Q: What does LDA give for a two-dimensional structure of AuPS2 (space group Pm, No. 6) (2 layers thick) (remark: doubtful)?
A: The electron affinity is 4.31 eV.

Q: What does r²SCAN give for titanium incorporated on the vanadium sublattice (13-fold site) in a sheet of V3S2 (with 6.67% titanium)?
A: The density of states within about 0.4 eV of the Fermi level is 0.689 states/eV per atom.

Q: What does rev-vdW-DF2 give for Ta5BGe3 (space group P6_3/mcm, No. 193)?
A: The density of states within about 0.4 eV of the Fermi level is 0.425 states/eV per atom.

Task: estimate the HSE06 result for Cd8Mg2SeSTe8 (space group P1, No. 1).
Answer: theoretical band gap 1.68 eV

Q: What does PBEsol give for Y7Ni2TeSe (space group Imm2, No. 44)?
A: The volume is 24.5 Å³/atom.

Q: What does LDA give for a two-dimensional structure of SnGeBi4Te8?
A: The ionization potential is 5.08 eV.

Q: What does r²SCAN give for a film, in (100) orientation, of Zn2Ge3O8 (film thickness ~10 Å, plane indexed on the ordered lattice, Cd replacing the outermost Zn atoms)?
A: The ionization potential is 4.85 eV.

Task: estimate the LDA result for SnPt11Al4 (space group P4/mmm, No. 123) (middle impurity pair) (remark: doubtful: it includes the strain energy of another functional's geometry).
Answer: interaction energy of the pair (negative for attraction) 0.620 eV

Task: estimate the r²SCAN result for a neutral Sb vacancy in HfRh6Sb (space group P4/mmm) (32-atom cell).
Answer: density of states within about 0.4 eV of the Fermi level 0.776 states/eV per atom

Task: estimate the r²SCAN+rVV10 result for the (100) Cs2OsO2Cl4 surface (space group I4/mmm, No. 139) (10.8 Å slab).
Answer: theoretical smallest direct gap 1.491 eV

Q: What does HSE06 give for mullite-type Bi2Al4O9 (remark: doubtful: it includes the strain energy of another functional's geometry)?
A: The formation energy is -2.50 eV/atom.

Q: What does PBEsol give for a neutral silicon-site vacancy in V-phase Sc2AlSi2 (30-atom cell, chemical potentials of the pure elements)?
A: The formation energy is 2.12 eV.

Q: What does HSE06 give for a neutral calcium-on-magnesium antisite (12-fold site) in CaMg6Cu6 (space group P6/mmm, No. 191) (39 atoms per supercell)?
A: The density of states within about 0.4 eV of the Fermi level is 0.355 states/eV per atom.

Task: estimate the r²SCAN+D4 result for the (100) CuZn2Al surface (space group I4/mmm, No. 139) (5.6 Å slab) (remark: doubtful).
Answer: density of states within about 0.2 eV of the Fermi level 0.337 states/eV per atom

Q: What does PBEsol+DMFT give for FeCoSi (space group Pnma, No. 62)?
A: The largest lasting moment of a d shell in the paramagnet is 0.759 μB and the largest instantaneous moment of a d shell is 1.845 μB.

Task: estimate the HSE06 result for CoPdNi2 (space group P3m1, No. 156).
Answer: theoretical band gap 0.00 eV